DFT results

r2SCAN run on NbWMo2 (#123), neutral tungsten-site vacancy (V_W), periodic cell with 32 atoms finished: mean radial displacement of the defect's first coordination shell (positive outward) = -0.008 Å, greatest distance moved by any host atom = 0.012 Å
r2SCAN run on Ta6W5Al (C2/m), neutral Ta vacancy (next to 2 Al, 6 Ta and 6 W), 24-atom cell finished: mean radial displacement of the defect's first coordination shell (positive outward) = -0.040 Å, greatest distance moved by any host atom = 0.184 Å
r2SCAN run on PdCu2In (#123), neutral palladium-on-indium antisite (Pd_In), periodic cell with 32 atoms finished: mean radial displacement of the defect's first coordination shell (positive outward) = -0.040 Å, greatest distance moved by any host atom = 0.071 Å
r2SCAN run on MgAuP (P3m1), neutral P vacancy (7-fold site), 24-atom cell finished: mean radial displacement of the defect's first coordination shell (positive outward) = 0.145 Å, greatest distance moved by any host atom = 0.438 Å
r2SCAN run on MgTi2Rh3 (P4/mmm), neutral Mg vacancy, 24-atom cell finished: mean radial displacement of the defect's first coordination shell (positive outward) = -0.016 Å, greatest distance moved by any host atom = 0.083 Å
r2SCAN run on InGa3P2Sb2 (#160), neutral antimony-site vacancy (V_Sb) (next to 1 Ga and 3 In), periodic cell with 32 atoms finished: mean radial displacement of the defect's first coordination shell (positive outward) = -0.305 Å, greatest distance moved by any host atom = 0.548 Å
r2SCAN run on NbAuAl (#187), neutral niobium-site vacancy (V_Nb), periodic cell with 36 atoms finished: mean radial displacement of the defect's first coordination shell (positive outward) = -0.006 Å, greatest distance moved by any host atom = 0.102 Å
r2SCAN run on ScCuB (#63), neutral scandium-site vacancy (V_Sc), periodic cell with 30 atoms finished: mean radial displacement of the defect's first coordination shell (positive outward) = -0.037 Å, greatest distance moved by any host atom = 0.102 Å
r2SCAN run on MnFePd2Ni4 (#25), neutral palladium-on-iron antisite (Pd_Fe), periodic cell with 32 atoms finished: mean radial displacement of the defect's first coordination shell (positive outward) = 0.036 Å, greatest distance moved by any host atom = 0.057 Å
r2SCAN run on Ni2AuAgSn4 (#12), neutral tin-site vacancy (V_Sn) (next to 1 Ag, 2 Au and 3 Ni), periodic cell with 32 atoms finished: mean radial displacement of the defect's first coordination shell (positive outward) = 0.028 Å, greatest distance moved by any host atom = 0.145 Å
r2SCAN run on Pt5NiGe3 (#8), neutral germanium-site vacancy (V_Ge) (next to 2 Ni and 7 Pt), periodic cell with 27 atoms finished: mean radial displacement of the defect's first coordination shell (positive outward) = -0.133 Å, greatest distance moved by any host atom = 0.308 Å
r2SCAN run on K2InBiCl6 (#146), neutral potassium-site vacancy (V_K) (site 2 of 2), periodic cell with 30 atoms finished: mean radial displacement of the defect's first coordination shell (positive outward) = 0.212 Å, greatest distance moved by any host atom = 0.474 Å